DFT results

We ran HSE06+D3(BJ) on SnPt4S10 (space group C2/m) and found that its theoretical band gap is 1.6 eV.
When C2Cl4N3P (space group Cmcm) (-2% uniaxial strain along [001]) is calculated with rVV10, the theoretical band gap is 3.5 eV.
When Al<sub>3</sub>N<sub>2</sub>Sc<sub>9</sub> (space group P-3m1) (at 8 GPa) is calculated with hybrid DFT (HSE06), the theoretical band gap is 0.0 eV.
When AlCuPt<sub>2</sub>W<sub>2</sub> (space group P2<sub>1</sub>/m) (-3% biaxial strain in the (001) plane) is calculated with mBEEF, the theoretical band gap is 0.0 eV.
We ran HISS on Al<sub>4</sub>MnPd<sub>2</sub> (space group R-3m) (spins alternating (0001) planes) and found that its theoretical band gap is 0.0 eV.
We ran DFT (LDA) on Ba3SrCu2O6 (space group C2) and found that its theoretical band gap is 0.2 eV.
When AgAu<sub>3</sub>Bi<sub>2</sub>In<sub>3</sub> (space group C222<sub>1</sub>) is calculated with BLYP, the theoretical band gap is 0.0 eV.
When ilmenite-type CuO<sub>3</sub>V (space group R-3) (+4.5% uniaxial strain along [0001]) is calculated with r²SCANh, the theoretical band gap is 1.3 eV.
We ran hybrid DFT (HSE06) on Ga<sub>2</sub>SSe (space group P2/m) (-0.5% uniaxial strain along [010]) and found that its theoretical band gap is 2.2 eV.
When NiO<sub>3</sub>Sr (space group P6<sub>3</sub>mc) (-2.25% biaxial strain in the (11-20) plane, other dimensions held) is calculated with WC, the theoretical band gap is 1.0 eV.
When S<sub>3</sub>Se<sub>3</sub>Ti<sub>2</sub>Zr (space group Cm) (on the lattice of Hf2ZrS3Se3) is calculated with HSE06+D3(BJ), the theoretical band gap is 0.9 eV.
When LaMg<sub>2</sub>Y (space group Fm-3m) is calculated with HSE12, the theoretical band gap is 0.0 eV.
When GeLi<sub>2</sub>Se<sub>4</sub>Sn (space group Cm) (on the lattice of Li2SnGeS4) is calculated with hybrid DFT (HSE06), the theoretical band gap is 1.4 eV.
We ran MS-PBEl on AgCu<sub>3</sub> (space group P6<sub>3</sub>/mmc) and found that its theoretical band gap is 0.0 eV.
We ran GW (G0W0@r²SCAN) on CdGeRb<sub>2</sub>Se<sub>4</sub> (space group I-4) (+3% shear strain between [100] and [001]) and found that its theoretical band gap is 3.0 eV.
When Sc3InAlN5 (space group R3m) (+1.5% biaxial strain in the (10-10) plane) is calculated with DFT (PBEsol), the theoretical band gap is 0.8 eV.